First-principles data

Formula & Case & Method & Remark & E(-1/-3) − E$_{V}$, with E$_{V}$ of In$_{0.5}$Ga$_{0.5}$As [eV] \\
\hline
As vacancy near the interface of Al$_{2}$O$_{3}$ on As-terminated In$_{0.5}$Ga$_{0.5}$As(001) & 6.8 Å deep in In$_{0.5}$Ga$_{0.5}$As, measured from interface 1 (upper As-terminated (001) face of In$_{0.5}$Ga$_{0.5}$As against Al$_{2}$O$_{3}$), 2 Ga + 2 In neighbours & r2SCAN meta-GGA & one site in one model; one charge is only metastable; the defect moves or rebonds away from this site; not converged with the cell's size; the same calculation in HSE06 missed its lab check & 0.65 \\